Calculations on the third transition state in the aqueous oxidation of the Si-Si bond of SiF3-SiH3 (a cluster model of silicon) by H2O2 with NH3 (3 further explicit waters, etchant at 1 mol/L, its parts already together, multistep oxidation; at this point: Si-O forms, Si-Si breaks, O-O breaks and H transfer) with B3LYP-D4/C-PCM yield a Si-Si distance (bond to the leaving group) of 2.457 Å and a magnitude of the imaginary frequency of 425 cm-1.
With B3LYP-D4/C-PCM, we obtain for the second intermediate in the aqueous cleavage of the Si-Si bond of SiF3-SiF3 (a cluster model of silicon) by water (3 further explicit waters, in pure water, associative path; at this point: adduct) a Si-Si distance (bond to the leaving group) of 2.342 Å, a Si-O distance (new bond) of 1.676 Å and an angle between the new bond and the bond to the leaving group of 120 degrees.
With ωB97X-D3(BJ), we obtain for the transition state of the gas-phase oxidative addition MoHCp(CO)2 + Si2H6 → MoH(SiH3)2Cp(CO)2 (singlet path) a Si-Si distance (breaking bond) of 2.37 Å, a Si-Si Mayer bond order (breaking bond) of 0.80, a Mo-Si distance (shorter forming bond) of 2.81 Å, a Mo-Si Mayer bond order (shorter forming bond) of 0.34, a Mo-Si distance (longer forming bond) of 3.02 Å and a Mo-Si Mayer bond order (longer forming bond) of 0.26.
With B3LYP-D4/C-PCM, we obtain for the fourth transition state in the aqueous cleavage of the Si-Si bond of SiHF2-SiH3 (a cluster model of silicon) by NH2O⁻ (3 further explicit waters, etchant at 1 mol/L, associative path; at this point: Si-Si breaks) a Si-Si distance (bond to the leaving group) of 2.933 Å and a magnitude of the imaginary frequency of 131 cm-1.
With B3LYP-D4/C-PCM, we obtain for the fourth transition state in the aqueous cleavage of the Si-Si bond of SiF2-Si on an edge of a ten-atom cage cut from silicon and capped with H, as on a (100) face (a cluster model of silicon) by F⁻ with NH4⁺ (3 further explicit waters, etchant at 1 mol/L, its parts already together, associative path; at this point: H transfer) a Si-Si distance (bond to the leaving group) of 4.345 Å and a magnitude of the imaginary frequency of 792 cm-1.
Calculations on the second transition state in the aqueous cleavage of the Si-Si bond of SiF3-Si(SiH3)2GeH3 (a cluster model of SiGe) by HF (3 further explicit waters, etchant at 1 mol/L, associative path; at this point: Si-O forms) with B3LYP-D4/C-PCM yield a Si-Si distance (bond to the leaving group) of 2.372 Å, a magnitude of the imaginary frequency of 58 cm-1, a Si-O distance (forming bond) of 2.749 Å and an angle between the forming bond and the bond to the leaving group of 85 degrees.
With B3LYP-D4/C-PCM, we obtain for the first transition state in the aqueous cleavage of the Si-Si bond of SiF3-SiH2OH (a cluster model of silicon) by OH⁻ (3 further explicit waters, etchant at 1 mol/L, associative path; at this point: Si-O forms and H transfer) a Si-Si distance (bond to the leaving group) of 2.357 Å, a magnitude of the imaginary frequency of 605 cm-1, a Si-O distance (forming bond) of 1.979 Å and an angle between the forming bond and the bond to the leaving group of 82 degrees.